DFT results

At the DFT (LDA) level, wurtzite AlN with Hf on 2.08% of the cation sites and C on 2.08% of the anion sites (stress-free, one quasi-random Al47HfCN47 cell, uniform polarization reversal through the layered hexagonal structure) (remark: not checked against measurements) shows an activation barrier for ferroelectric switching of 183.1 meV per formula unit, an energy difference between the reversed and initial states at fixed dopant positions of 3.4 meV per formula unit and a Ps along c (ΔP/2) of 133.2 μC cm⁻².
According to r2SCAN molecular dynamics, one impact of a neutral 25 eV Ar atom on α-cristobalite SiO₂(101), Si–H coverage 4.9 nm⁻² (normal-incidence trajectory, lateral offset 0.66 Å from H (0.8 Å above top) and 1.16 Å from Si (0.5 Å below top), T = 0 K) (remark: not checked against measurements; the total energy wasn't well conserved; one trajectory, not a mean) has a final kinetic energy of the scattered Ar atom of 1.95 eV, a percentage of initial kinetic energy retained by the reflected argon of 7.8 %, an energy along the normal that the H ejected from the front lacks to escape of 0.21 eV and a lateral kinetic energy of the H ejected from the front (as it comes clear) of 0.20 eV.
According to r2SCAN+rVV10//rev-vdW-DF2, the reaction BH2* → BH* + H* on Rh(100) (remark: not checked against measurements) has a ΔE of reaction with adsorbates at infinite separation of -0.21 eV.
According to r2SCAN molecular dynamics, the recoil ejection of Al from the surface of pristine Al(110) after an uptake of 6.7 O atoms nm⁻² (Al given 8.683 eV along the outward surface normal, 7 Al-Al and 4 Al-O bonds to the rest of the surface, Δz = 1.75 Å below the highest atom, 0.90 nm² cell, 0 K, single run) has an upward displacement of the Al atom at 6.97 fs of 0.54 angstrom, an upward displacement of the Al atom at 14.47 fs of 1.07 angstrom, an upward displacement of the Al atom at 21.32 fs of 1.52 angstrom, an upward displacement of the Al atom at 30.89 fs of 2.05 angstrom, an upward displacement of the Al atom at 41.97 fs of 2.58 angstrom and an upward displacement of the Al atom at 52.51 fs of 3.03 angstrom.